Calculated properties

crystal, symmetry, case, functional, average volume per atom [Å3/atom]
Zn2STe, P-4m2, -1% biaxial strain in the (001) plane, Stillinger-Weber (force field), 24.1
VRuSi, F-43m, -, MACE-MPA-0 (machine-learned potential), 15.9